Calculated properties

Within DFT (r2SCAN), YMnAl3 in Pnma is found to have an elastic stiffness constant C<sub>44</sub> of 70.3 GPa, an elastic stiffness constant C<sub>55</sub> of 39.6 GPa and an elastic stiffness constant C<sub>66</sub> of 57.9 GPa.

Zr<sub>3</sub>La in P4/mmm was studied in DFT (r2SCAN), where its ε<sub>2</sub> at 3 eV excluding the intraband (Drude) term equals 12 and its ε<sub>2</sub> at 5 eV excluding the intraband (Drude) term equals 6.0.

UNa<sub>2</sub>GeTe<sub>4</sub> in P2/m was studied in r2SCAN+rVV10, where its absolute difference between majority- and minority-spin VBM energies equals 0.26 eV and its energy of the other spin channel's band edge above the conduction band minimum equals 0.95 eV.

SnFe<sub>2</sub>Ba<sub>3</sub>O<sub>9</sub> in P-3m1 was studied in r2SCAN+U, where its mean Bader charge on barium atoms equals 1.58 e, its mean Bader charge on iron atoms equals 1.95 e, its mean Bader charge on tin atoms equals 2.53 e and its mean Bader charge on oxygen atoms equals -1.24 e.

Al<sub>3</sub>NbHf<sub>4</sub> in P4/mmm was studied in DFT (r2SCAN), where its reflectance at 450 nm equals 58 %, its reflectance at 550 nm equals 59 %, its reflectance at 633 nm equals 59 % and its reflectance at 650 nm equals 59 %.

WCuAl2 in Cmmm was studied in DFT (r2SCAN), where its mean Bader basin volume V<sub>Bader</sub> of W equals 26.9 Å3, its mean Bader basin volume V<sub>Bader</sub> of Cu equals 15.2 Å3 and its mean Bader basin volume V<sub>Bader</sub> of Al equals 7.7 Å3.

Ga<sub>5</sub>Sc<sub>3</sub> in Cmcm was studied in DFT (r2SCAN), where its volume per atom equals 18.0 A^3/atom.

ZnPdY in P-62m was studied in DFT (r2SCAN), where its volume-specific absorption cross-section σ<sub>abs</sub>/V of a small sphere in H₂O (400–700 nm) equals 23 μm²/μm³ and its volume-specific absorption cross-section σ<sub>abs</sub>/V of a small sphere in H₂O (700–1350 nm) equals 5.5 μm²/μm³.